H at an interstitial site in amorphous Ga-Zn oxide (Ga:Zn = 1:5 at. ratio), site mean
functional: HSE06 (relaxed in HSE06) + transition-state theory with r2SCAN prefactors
remark: a learned potential made the glass; not checked against measurements
log10 of the lowest-barrier hop's rate per second (charge -1, H moves among the metals, at 100 °C): 2.2
log10 of the lowest-barrier hop's rate per second (charge -1, H moves among the metals, at 250 °C): 5.4
log10 of the lowest-barrier hop's rate per second (charge -1, H moves among the metals, at 400 °C): 7.1

gas-phase dissociative electron attachment e⁻ + SnMe3(OiPr) → SnMe3⁻ + OiPr
functional: PBE0-D3(BJ)//ωB97X-D3(BJ)
remark: not checked against measurements
thermochemical threshold energy at 0 K: 1.92 eV

the Σ97 (5 5 12)[1-10] symmetric tilt grain boundary in bcc Mo
functional: r2SCAN
remark: this method missed its lab check
grain boundary energy: 1.678 J/m²
excess volume per area: 0.22 Å

first TS of the aqueous Ga(OH)₂(H₂O)-OGa(OH)₂(H₂O) + H₃PO₄ reaction (Ga-O bond breaking, cluster model of Ga₂O₃), 3 further explicit waters, etchant at 1 mol/L, a path on which the metal first binds the new group; at this point: Ga-O forms
functional: B3LYP-D4/C-PCM
Ga-O distance (bond to the leaving group): 1.904 Å
magnitude of the imaginary frequency: 73 cm-1
Ga-O distance (forming bond): 2.842 Å
angle between the forming bond and the bond to the leaving group: 83 degrees

bare α-Al2O3(0001), reaction Al(CF3COO)* + CF3COOH(g) → Al(CF3COO)2* + H* (on O) at a top Al atom (originally bonded to 3 O), 1.37 nm² cell
functional: RPBE//r2SCAN+rVV10
remark: not checked against measurements; a state may be metastable
reaction energy of the ligand's uptake: -2.57 eV

W(110): cyclo[CCHCHCHCHCH]* → cyclo[CCHCHCCHCH]* + H*
functional: rev-vdW-DF2
remark: this method missed its lab check
activation barrier from the adsorbed reactant: 0.90 eV

the gas-phase dissociative electron attachment e⁻ + AlH3 → AlH2 + H⁻
functional: CCSD(T)//ωB97X-D3(BJ)
remark: not checked against measurements
thermochemical threshold energy at 0 K: 2.88 eV

the reaction H2* + Br* → HBr* + H* on Si-terminated tetragonal WSi2(112)
functional: harmonic transition-state theory on RPBE//rev-vdW-DF2
log10 of the forward rate constant in s⁻¹ (200 °C, per site at unit coverages): -2.3
log10 of the forward rate constant in s⁻¹ (300 °C, per site at unit coverages): -0.4
log10 of the forward rate constant in s⁻¹ (400 °C, per site at unit coverages): 1.0
log10 of the backward rate constant in s⁻¹ (300 °C, per site at unit coverages): 9.4

polar orthorhombic (Pca21) Hf0.5Zr0.5O2 with Sc on 6.25% of the cation sites and Ta on 6.25% of the cation sites, stress-free, one quasi-random Hf14Zr14Sc2Ta2O64 cell, uniform polarization reversal with the polar and spacer layers swapping roles
functional: HSE06 on r2SCAN+rVV10 geometries
remark: not checked against measurements; may be too low, as this method's own top may lie elsewhere; another path to the same state is lower
switching barrier: 42.1 meV per formula unit

α-germanium, nitrogen-vacancy complex, total spin moment of 1 μB in the -2 charge state and 0 μB in the -3 charge state
functional: HSE06
remark: depends on the cell's size; such values missed their lab check
emission width at 0 K (hole capture at charge -3): 0.04 eV

aqueous cleavage of the In-N bond of [In(OH)3-NH2]⁻ (a cluster model of InN in an alkali) by acid hydrolysis with H3O⁺, hydrolysis in 1 M etchant with 3 extra explicit solvent waters
functional: PBE0-D3(BJ)/SMD//B3LYP-D4
remark: this method missed its lab check; the metal has fewer neighbors than in many solids, so may react far more easily than its film; the metal may hold too few waters; ωB97M-V's barriers on metals are below measured ones
Gibbs energy barrier at 25 °C (largest rise from the reactants or any minimum reached first): 40.9 kJ/mol
log10 of the Eyring rate per bond in s⁻¹ (25 °C, 1 mol/L of etchant): 5.6

formation of the SbO₂⁺/OH⁻ ion pair in electron collisions with free SbO₂(OH) molecules
functional: ωB97M-V//ωB97X-D3(BJ)
remark: not checked against measurements; unsure, as CCSD(T) disagrees; a ground state's spin is unsure
thermochemical threshold energy at 0 K: 11.04 eV

an N vacancy near the interface of SiO2 on Si3N4, 5.8 Å into the amorphous Si3N4 from interface 1, at a site bonded to 3 Si
functional: HISS
remark: one site in one model; shallow levels aren't counted; includes a wider rearrangement of the stack; probably a metastable form
stable charge with the Fermi level at the VBM of amorphous Si3N4: 3 e
stable charge with the Fermi level at the CBM of amorphous Si3N4: -3 e

tin-doped HfO₂ in the non-polar orthorhombic Pbcn structure, with Sn on 6.25% of cation sites and uncompensated V_O on 1.56% of O sites, fully relaxed, single Hf₃₀Sn₂O₆₃ SQS
functional: PBEsol
remark: not checked against measurements
calculated band gap (counting any defect levels): 2.99 eV

tmm adsorbed on Cu(111), tmm: trimethylenemethane
functional: rev-vdW-DF2
shortest bond from adsorbate C to surface Cu: 2.05 Å
longest C-C bond length within the adsorbate: 1.45 Å

gaseous TaS, name: tantalum monosulfide
functional: ωB97M-V//ωB97X-D3(BJ)
remark: not checked against measurements; includes a large, rough spin-orbit shift; spin-contaminated
anion vertical detachment energy: 1.29 eV